Ni3Sn3Sb [Cm] | r2SCAN | average DOS within approximately ±0.2 eV of the Fermi level 0.409 states/eV per atom
intermetallic PdPt [Imm2] | PBEsol | volume per atom 14.7 Å^3/atom